monoclinic GaAlIn2SSe3 in #8
functional: LDA
remark: doubtful: it includes the strain energy of another functional's geometry
energy of mixing from In2Ga2SSe3 and In2Al2SSe3 in the Cm structure: -6.256 meV/atom